| formula | space group | case | method | remark | result |
|---|---|---|---|---|---|
| Ba2SrCl6 | P-62m | - | LDA | doubtful: it includes the strain energy of another functional's geometry | formation energy per atom -2.77 eV per atom |
| WSeCl₄ | P1̄ | at the lattice parameters of WSCl₄ | PET-OMAD-S+D3(BJ) (machine-learned potential) | - | minimum optical phonon frequency ω_min at the Γ point (imaginary modes negative) 48.79 1/cm |